PET-OMAD-S (machine-learned potential) run on Pt2In3Sn (R3m) finished: formation energy = -0.49 eV/atom